{"formula": "monoclinic CuPt2TiO7", "sg": "No. 10", "xc": "r2SCAN+U", "largest atomic moment [μB]": 0.60, "magnetisation [T]": 0.00, "size of the spin polarisation at Fermi level [%]": 49, "lead of parallel spins over the best other order [meV per magnetic atom]": -49.5}
{"formula": "Cr5Ge3", "sg": "I4/mcm", "xc": "r2SCAN", "largest atomic moment [μB]": 3.04, "magnetisation [T]": 0.00, "size of the spin polarisation at Fermi level [%]": 0.00}
{"formula": "tetragonal MgGaCrO4", "sg": "No. 91", "xc": "r2SCAN+U", "largest atomic moment [μB]": 2.42, "magnetisation [T]": 0.00, "lead of parallel spins over the best other order [meV per magnetic atom]": -17}
{"formula": "orthorhombic Fe3Se", "sg": "No. 59", "xc": "r2SCAN", "remark": "the magnetic order is undecided", "largest atomic moment [μB]": 3.01, "magnetisation [T]": 1.49, "size of the spin polarisation at Fermi level [%]": 6, "lead of parallel spins over the best other order [meV per magnetic atom]": 2}
{"formula": "rhombohedral Zr3B3N", "sg": "No. 160", "xc": "r2SCAN", "remark": "the magnetic order is undecided", "largest atomic moment [μB]": 0.05, "magnetisation [T]": 0.02, "size of the spin polarisation at Fermi level [%]": 67}
{"formula": "Cs4VSe4", "sg": "P-43n", "xc": "r2SCAN", "remark": "the magnetic order is undecided", "largest atomic moment [μB]": 0.99, "magnetisation [T]": 0.01, "lead of parallel spins over the best other order [meV per magnetic atom]": -1}
{"formula": "rhombohedral Gd3InO6", "sg": "No. 148", "xc": "r2SCAN", "largest atomic moment [μB]": 6.84, "magnetisation [T]": 0.00, "lead of parallel spins over the best other order [meV per magnetic atom]": -3}
{"formula": "triclinic Fe9O10", "sg": "No. 2", "xc": "r2SCAN+U", "largest atomic moment [μB]": 3.93, "magnetisation [T]": 0.35, "lead of parallel spins over the best other order [meV per magnetic atom]": -45, "experiment": "Fe0.9O (alloy, Fm-3m): saturation magnetisation = 0.251 T (298 K, anomalous ferromagnetic-like off-stoichiometric sputtered film, antiferromagnetic in bulk, SQUID magnetometry)"}